Simulation summary

At the MACE-MPA-0 (machine-learned potential) level, B33 NiTi [Cmcm] ((001) in-plane biaxial strain of -1.5%, no out-of-plane cell relaxation) (remark: without LO-TO splitting) shows a maximum zone-center phonon frequency (no LO-TO splitting) of 227 cm^-1.
At the r²SCAN level, silver thioaluminate [P$\bar{4}$m2] (remark: without LO-TO splitting) shows a maximum zone-center phonon frequency (no LO-TO splitting) of 469 cm^-1.